Simulation summary

r2SCAN+rVV10 run on USnSe4 (space group C2/m) finished: closest Sn–Se contact distance = 2.78 Å, closest U–Se contact distance = 2.79 Å